At the r²SCAN+U level, AlCrSnO$_6$ (P4$_2$nm) (at 600 K) shows a lattice thermal conductivity of 4.9 W/m·K, a κ$_L$ (isotopically pure) of 4.9 W/m·K, a lattice thermal conductivity at a grain size of 100 nm of 3.9 W/m·K, a lattice heat diffusivity of 1.3 mm²/s, a constant-volume volumetric heat capacity ρc_v of 3.76 MJ/(m³ K) and a heat-capacity-weighted relative anharmonic linewidth (% of phonon frequency) of 3.9. At the r²SCAN+rVV10 level, digallium pentatelluride (I4/m) (at 300 K) shows a lattice thermal conductivity of 3.1 W/m·K, a κ$_L$ (isotopically pure) of 3.2 W/m·K, a lattice thermal conductivity at a grain size of 100 nm of 1.9 W/m·K, a lattice heat diffusivity of 2.4 mm²/s, a constant-volume volumetric heat capacity ρc_v of 1.28 MJ/(m³ K) and a heat-capacity-weighted relative anharmonic linewidth (% of phonon frequency) of 1.2. At the r2SCAN level, yavapaiite-type BaGe(PO$_4$)$_2$ (at 300 K) shows a phononic part of the thermal conductivity for heat flow along the crystallographic a axis of 3.0 W/m·K, a lattice thermal conductivity κ$_l$ in the b direction of 5.0 W/m·K and a phonon thermal conductivity parallel to c of 2.4 W/m·K. According to r²SCAN+U, delafossite CuCoO$_2$ (at 600 K) has a phononic part of the thermal conductivity for heat flow along the crystallographic a axis of 47 W/m·K, a lattice thermal conductivity κ$_l$ in the b direction of 47 W/m·K and a phonon thermal conductivity parallel to c of 50 W/m·K. According to r2SCAN, AgAl$_3$As$_2$Se$_2$ (P-4m2) (at 600 K) has a lattice thermal conductivity of 1.2 W/m·K, a κ$_L$ (isotopically pure) of 1.2 W/m·K, a lattice thermal conductivity at a grain size of 100 nm of 1.1 W/m·K, a lattice heat diffusivity of 0.73 mm²/s, a constant-volume volumetric heat capacity ρc_v of 1.70 MJ/(m³ K) and a heat-capacity-weighted relative anharmonic linewidth (% of phonon frequency) of 6.0. According to r²SCAN+rVV10, ordered Cd$_{0.5}$Zn$_{0.5}$Se (R3m) (at 300 K) has a lattice thermal conductivity of 5.7 W/m·K, a κ$_L$ (isotopically pure) of 5.8 W/m·K, a lattice thermal conductivity at a grain size of 100 nm of 3.3 W/m·K, a lattice heat diffusivity of 3.6 mm²/s, a constant-volume volumetric heat capacity ρc_v of 1.57 MJ/(m³ K) and a heat-capacity-weighted relative anharmonic linewidth (% of phonon frequency) of 2.0. According to r²SCAN+rVV10, gold(I) fluoride (Pnma) (at 600 K) has a lattice thermal conductivity of 3.9 W/m·K, a κ$_L$ (isotopically pure) of 3.9 W/m·K, a lattice thermal conductivity at a grain size of 100 nm of 3.5 W/m·K, a lattice heat diffusivity of 1.4 mm²/s, a constant-volume volumetric heat capacity ρc_v of 2.76 MJ/(m³ K) and a heat-capacity-weighted relative anharmonic linewidth (% of phonon frequency) of 4.3. According to r2SCAN, tetragonal Nd$_2$MoO$_6$ (I4$_1$/acd) (at 600 K) has a lattice thermal conductivity of 1.9 W/m·K, a κ$_L$ (isotopically pure) of 1.9 W/m·K, a lattice thermal conductivity at a grain size of 100 nm of 1.8 W/m·K, a lattice heat diffusivity of 0.72 mm²/s, a constant-volume volumetric heat capacity ρc_v of 2.69 MJ/(m³ K) and a heat-capacity-weighted relative anharmonic linewidth (% of phonon frequency) of 6.4. According to r2SCAN, In$_2$SnTeO$_8$ (Cmmm) (at 300 K) has a lattice thermal conductivity of 22 W/m·K, a κ$_L$ (isotopically pure) of 22 W/m·K, a lattice thermal conductivity at a grain size of 100 nm of 12 W/m·K, a lattice heat diffusivity of 8.7 mm²/s, a constant-volume volumetric heat capacity ρc_v of 2.51 MJ/(m³ K) and a heat-capacity-weighted relative anharmonic linewidth (% of phonon frequency) of 1.1. According to r²SCAN+rVV10, Zr$_5$Te$_6$ (P-3m1) (at 600 K) (remark: metallic, and in good metals electrons carry most of the heat; the lattice part leaves out scattering by electrons, so may be too high) has a phononic part of the thermal conductivity for heat flow along the crystallographic a axis of 0.66 W/m·K, a lattice thermal conductivity κ$_l$ in the b direction of 0.66 W/m·K and a phonon thermal conductivity parallel to c of 1.1 W/m·K. At the r2SCAN level, Cu$_3$AsSeS$_3$ (Cm) (at 300 K) shows a phononic part of the thermal conductivity for heat flow along the crystallographic a axis of 4.5 W/m·K, a lattice thermal conductivity κ$_l$ in the b direction of 3.9 W/m·K and a phonon thermal conductivity parallel to c of 4.0 W/m·K. At the r2SCAN level, MoSI (F-43m) (at 300 K) shows a lattice thermal conductivity of 4.3 W/m·K, a κ$_L$ (isotopically pure) of 4.3 W/m·K, a lattice thermal conductivity at a grain size of 100 nm of 2.8 W/m·K, a lattice heat diffusivity of 2.8 mm²/s, a constant-volume volumetric heat capacity ρc_v of 1.55 MJ/(m³ K) and a heat-capacity-weighted relative anharmonic linewidth (% of phonon frequency) of 0.74. At the r2SCAN level, MgSnO3 (R3c) (at 300 K) shows a phononic part of the thermal conductivity for heat flow along the crystallographic a axis of 16 W/m·K, a lattice thermal conductivity κ$_l$ in the b direction of 16 W/m·K and a phonon thermal conductivity parallel to c of 21 W/m·K. When MgSnO3 (phase not stated) is measured, the thermal conductivity is 7.61 W/(m K) (317.3 K, bulk density 5.18 g/cm3, water absorption 0.26%). According to r²SCAN+U, ZnMnO2 (I-42d) (at 300 K) has a lattice thermal conductivity of 26 W/m·K, a κ$_L$ (isotopically pure) of 27 W/m·K, a lattice thermal conductivity at a grain size of 100 nm of 14 W/m·K, a lattice heat diffusivity of 9.7 mm²/s, a constant-volume volumetric heat capacity ρc_v of 2.69 MJ/(m³ K) and a heat-capacity-weighted relative anharmonic linewidth (% of phonon frequency) of 0.83. According to r2SCAN, zircon-type ytterbium arsenate (at 600 K) has a phononic part of the thermal conductivity for heat flow along the crystallographic a axis of 4.1 W/m·K, a lattice thermal conductivity κ$_l$ in the b direction of 4.1 W/m·K and a phonon thermal conductivity parallel to c of 5.1 W/m·K. According to r2SCAN, CaZrO3 (Cmcm) (at 600 K) has a lattice thermal conductivity of 3.6 W/m·K, a κ$_L$ (isotopically pure) of 3.6 W/m·K, a lattice thermal conductivity at a grain size of 100 nm of 3.2 W/m·K, a lattice heat diffusivity of 1.2 mm²/s, a constant-volume volumetric heat capacity ρc_v of 3.08 MJ/(m³ K) and a heat-capacity-weighted relative anharmonic linewidth (% of phonon frequency) of 6.1. According to r2SCAN, CaP$_2$S$_6$ (C2/c) (at 600 K) has a phononic part of the thermal conductivity for heat flow along the crystallographic a axis of 0.58 W/m·K, a lattice thermal conductivity κ$_l$ in the b direction of 0.58 W/m·K and a phonon thermal conductivity parallel to c of 1.0 W/m·K. At the r²SCAN+rVV10 level, Cu$_2$MgGeTe$_4$ (I-42m) (at 300 K) shows a lattice thermal conductivity of 6.2 W/m·K, a κ$_L$ (isotopically pure) of 6.3 W/m·K, a lattice thermal conductivity at a grain size of 100 nm of 3.0 W/m·K, a lattice heat diffusivity of 4.4 mm²/s, a constant-volume volumetric heat capacity ρc_v of 1.41 MJ/(m³ K) and a heat-capacity-weighted relative anharmonic linewidth (% of phonon frequency) of 1.3. At the r2SCAN level, CaBi$_2$RuO$_8$ (P2/m) (at 300 K) shows a lattice thermal conductivity of 4.1 W/m·K, a κ$_L$ (isotopically pure) of 4.1 W/m·K, a lattice thermal conductivity at a grain size of 100 nm of 3.2 W/m·K, a lattice heat diffusivity of 1.6 mm²/s, a constant-volume volumetric heat capacity ρc_v of 2.51 MJ/(m³ K) and a heat-capacity-weighted relative anharmonic linewidth (% of phonon frequency) of 4.0. According to r²SCAN+U, NiAlCrO4 (P41) (at 300 K) has a lattice thermal conductivity of 9.2 W/m·K, a κ$_L$ (isotopically pure) of 9.3 W/m·K, a lattice thermal conductivity at a grain size of 100 nm of 6.4 W/m·K, a lattice heat diffusivity of 3.1 mm²/s, a constant-volume volumetric heat capacity ρc_v of 2.95 MJ/(m³ K) and a heat-capacity-weighted relative anharmonic linewidth (% of phonon frequency) of 0.96. At the r2SCAN level, orthorhombic silver indium sulfide (at 300 K) shows a phononic part of the thermal conductivity for heat flow along the crystallographic a axis of 0.84 W/m·K, a lattice thermal conductivity κ$_l$ in the b direction of 0.88 W/m·K and a phonon thermal conductivity parallel to c of 1.0 W/m·K. At the r²SCAN+U level, CoTi$_2$O$_2$(PO$_4$)$_2$ (P2$_1$/c) (at 600 K) shows a phononic part of the thermal conductivity for heat flow along the crystallographic a axis of 3.0 W/m·K, a lattice thermal conductivity κ$_l$ in the b direction of 2.5 W/m·K and a phonon thermal conductivity parallel to c of 2.7 W/m·K. According to r²SCAN+U, spinel cobalt manganite (at 300 K) has a phononic part of the thermal conductivity for heat flow along the crystallographic a axis of 23 W/m·K, a lattice thermal conductivity κ$_l$ in the b direction of 23 W/m·K and a phonon thermal conductivity parallel to c of 14 W/m·K. At the r2SCAN level, NaLuSiO$_4$ (Pnma) (at 300 K) shows a lattice thermal conductivity of 6.0 W/m·K, a κ$_L$ (isotopically pure) of 6.1 W/m·K, a lattice thermal conductivity at a grain size of 100 nm of 3.8 W/m·K, a lattice heat diffusivity of 2.5 mm²/s, a constant-volume volumetric heat capacity ρc_v of 2.37 MJ/(m³ K) and a heat-capacity-weighted relative anharmonic linewidth (% of phonon frequency) of 1.5.